Calculated properties

Calculations on MoPAs [Cmc2_1] with PET-OMAD-S (machine-learned potential) yield a polycrystalline shear modulus in the Voigt-Reuss-Hill approximation of 96.28 GPa, a Hill Young's modulus EH of 241.8 GPa, a ν_VRH of 0.256, a polycrystalline longitudinal sound velocity of 6.370 km s⁻¹, a transverse acoustic velocity vT in polycrystalline form of 3.650 km s⁻¹ and a Debye temperature from elastic wave velocities of 484.6 K.